First-principles data

Within ωB97M-V//r²SCAN+rVV10, SiMe3Cl adsorbed on GaN(0001), with NH2 on three in four of the top Ga atoms and NH3 on the rest (0.95 intact molecules per nm²) (remark: not checked against measurements; the slab has an unscreened polarization field) is found to have an adsorption energy E_ads (negative = exothermic) of -0.47 eV.